[GGA-PBEsol] In2AlAs2Bi [No. 8], in the unit cell of In2AlAs2Sb (remark: without LO-TO splitting): highest optical phonon frequency at Γ = 349 cm-1
[DFT-LDA] RbLiHgSe2 [No. 119]: electron effective mass m* = 0.10 m0
[PET-OMat-S (machine-learned potential)] AgCuHgSiS4 [No. 82]: single-crystal elastic constant C44 = 28.98 GPa, Poisson's ratio νH in the Hill approximation = 0.342, speed of sound (longitudinal, polycrystalline) = 4.247 km s⁻¹, polycrystalline shear wave velocity = 2.079 km s⁻¹, Debye temperature from elastic constants = 251.2 K
[HSE12s] InGa3Te2S2 [P3m1], +2.25% shear strain between [1-100] and [11-20]: computed electronic band gap = 0.54 eV
[PBEsol+DMFT] Rb2MnGeS4 [I-42m], on the lattice of Rb2MnSnS4: largest paramagnetic-state d-shell local moment at long times = 4.817 Bohr magnetons, largest instantaneous d-shell moment m_inst = 4.836 Bohr magnetons
[PET-OMAD-S (machine-learned potential)] Sc2InAl3N6 [No. 164], -0.8% (0001) biaxial strain: cell volume per atom = 9.8 Å³/atom
[rev-vdW-DF2] HfTeF2 [No. 160]: formation energy = -2.49 eV/atom
[r²SCAN] Li2GeSe2Te [No. 44]: unit-cell edge length a = 4.126 Å, cell parameter along the b axis = 12.29 Å, lattice parameter c = 6.115 Å, ρ_calc = 3.986 g/cm3, nearest-neighbor distance averaged over all atoms = 2.442 Å, minimum first-shell coordination distance d_min of Te = 2.665 Å